rSCAN gives MoWN2 in P4/mmm a calculated electronic band gap of 0.00 eV. PET-OMat-S (machine-learned potential) predicts that Ni<sub>2</sub>SrTiZn in Amm2, #38 (+2% (001) biaxial strain) has an E(ε) − E(0) of 3.319 meV atom⁻¹ and an average in-plane normal stress (+ tensile, − compressive) of 1.294 GPa.